DFT results

* Al2O3 on cation-terminated In0.5Ga0.5As(001), mean line of the regular In atoms inside the In0.5Ga0.5As in a stack: HSE06 ΔSCF (remark: one small model of the interface; the alloy is an ordered stand-in) In 3d binding energy measured from the In0.5Ga0.5As valence-band maximum minus that of gaseous InCl3 measured from the vacuum level -9.45 eV